First-principles data

| compound | symmetry | system | theory | remark | result |
|---|---|---|---|---|---|
| Fe2O3 | R-3c | W substituting for Fe, 1 in 16 | DFT-HSE06 | doubtful: the cell isn't fully relaxed | density of states within about 0.4 eV of the Fermi level 0.008 states/eV per atom; net spin moment of the cell 44 μB; largest spin moment on one atom 4.118 μB |
| L21 AlCu₂Mn | - | (110) surface plane, 6.2 Å film | DFT-HSE06 | - | work function 4.6 eV |
| Hf3Cu4Si4 | C2/m | In substituting for Si (3-fold site), 1 in 12 | HSE12s | - | density of states within about 0.4 eV of the Fermi level 0.304 states/eV per atom |
| Cd3Zn4S3Te4 | R3m | P substituting for S (site 2 of 3), 1 in 9 | WC | doubtful: it includes the strain energy of another functional's geometry | substitution energy 1.7 eV |
| tetragonal RhCrTi₂ | P4/mmm | neutral titanium on the chromium site, 32-atom cell | DFT-PBEsol | - | density of states within about 0.4 eV of the Fermi level 0.807 states/eV per atom |
| monoclinic SnAgFrCl₄F₂ | C2 | - | DFT-PBEsol | - | static permittivity 6 |
| cubic InCuAgSc | F-43m | (110) surface plane, 11.5 Å film | DFT-HSE06 | - | work function 4.1 eV |
| monoclinic IrTi₂Ge₂ | C2/m | zinc substitutional on germanium (4-fold site), 1 in 12 | r2SCAN+D3(BJ)-ATM | - | density of states within about 0.4 eV of the Fermi level 0.583 states/eV per atom |
| hexagonal NaBC | P6₃/mmc | (11-20) surface plane, 5.6 Å film | DFT-HSE06 | - | computed smallest direct gap 1.641 eV |
| orthorhombic PtCo₆Nb₅ | Immm | - | DFT-r2SCAN | - | volume 14 Å³/atom |
| monoclinic CaAl₂O₄ (monocalcium aluminate) | P2₁/m | chromium substitutional on aluminum (site 2 of 2), 1 in 8 | SCAN+rVV10 | - | net spin moment of the cell 3 μB; largest spin moment on one atom 2.769 μB |
| monoclinic HfCuInS₃ | P2₁/m | - | DFT-r2SCAN | - | density 5.726 g/cm³; mean distance to the nearest neighbour 2.524 Å; lattice constant a 8.506 Å; lattice constant b 3.694 Å; lattice constant c 8.949 Å; β of the conventional cell 110.8 ° |
| CN | Pnnm | (010) surface, 15.8 Å film | BLYP+D3(BJ) | doubtful: it includes the strain energy of another functional's geometry | surface energy 2.3 J/m2 |
| tetragonal Ni₇GeSb₂P₂ | I4/mmm | - | DFT-r2SCAN | - | density of states within about 0.4 eV of the Fermi level 0.419 states/eV per atom |
| tetragonal NbTa₂Ge₂ | P4/mbm | (100) surface plane, 3.4 Å film | vdW-DF2 | - | surface energy 1.7 J/m2 |
| monoclinic TiHf₂N₂ | C2/m | (001) surface plane, 5.6 Å film | DFT-PBEsol | - | density of states within about 0.2 eV of the Fermi level 0.788 states/eV per atom |
| cubic CoNaK₂N₆O₁₂ | Fm-3 | neutral sodium on the potassium site, 44-atom cell | DFT-r2SCAN | - | mean outward shift of the defect site's first shell of neighbours -0.044 Å; largest shift of a host atom 0.058 Å |
| tetragonal Al₄V₂Y | I4/mmm | neutral yttrium-site vacancy, 28-atom cell, from the pure elements | optPBE-vdW | doubtful: it includes the strain energy of another functional's geometry | defect formation energy 2.2 eV |
| tetragonal Ga₃IrCa | I4mm | (100) surface plane, 8.4 Å film | DFT-HSE06 | - | density of states within about 0.2 eV of the Fermi level 0.435 states/eV per atom |
| monoclinic LaSrBaO₃ | C2/c | - | AM05 | - | density of states within about 0.4 eV of the Fermi level 0.264 states/eV per atom |
| Sc5Si2Sb | Fmmm | Nb substituting for Sc (9-fold site), 1 in 20 | DFT-PBEsol | - | substitution energy 0.6 eV |
| monoclinic Lu₂Si₂O₇ (lutetium pyrosilicate) | P2₁/c | - | SevenNet-l3i5 (machine-learned potential) | - | lowest optical phonon at the zone centre (negative if imaginary) 56.43 cm⁻¹ |
| Mg2Mo3O8 | P63mc | Cd substituting for Mo, 1 in 6 | r2SCAN+D3(BJ)-ATM | doubtful: this method may have relaxed the cell to another structure than the given one | substitution energy 3.3 eV |
| MnTlCs₂Cl₆ | - | (110) surface slab, about 8 Å thick (on the ordered crystal's own axes), with F for the outermost Cl | DFT-PBEsol | - | mean distance to the nearest neighbour 2.451 Å; height between the outermost atoms 5.145 Å; distance from a replaced site to the nearest atom of the rest of the film 1.807 Å |